With DFT-HSE06, we obtain for a Ni substitutional on Ti in anatase titanium(IV) oxide (space group I4₁/amd, no. 141) (charge -1, spin 1/2, about D2d symmetry, nucleus: Ni with 6 O at 1.85 to 1.99 Å, part of the defect and with the most spin) (remark: not checked against measurements) a quadrupole coupling eQVzz/h of ⁶¹Ni of 35.6 MHz and a field-gradient asymmetry η of 0.00.

With r2SCAN on HSE06 geometries, we obtain for the complex formed by S on a lattice site and a Ni interstitial defect in c-elemental silicon (charge +1, spin 1/2, about C1 symmetry, nucleus: Ni with 1 S at 2.22 Å and 5 Si at 2.28 to 2.57 Å, part of the defect and with the most spin) (remark: not checked against measurements) a quadrupole coupling eQVzz/h of ⁶¹Ni of -7.01 MHz.